Calculated properties

DFT-HSE06 gives Ga24IrB7N32 (#1) a V/N of 10 Å³ per atom. DFT-r2SCAN predicts that Ca2Hg3CdO6 (#164) has a V/N of 17 Å³ per atom.